DFT results

We ran DFT (LDA) on Co5AgPd (P2_1/m, no. 11) and found that its electronic density of states near the Fermi level (within about 0.4 eV) is 1.105 states/eV per atom, its spin polarization near the Fermi level is -65.36 % and its largest on-site spin moment is 1.689 Bohr magnetons.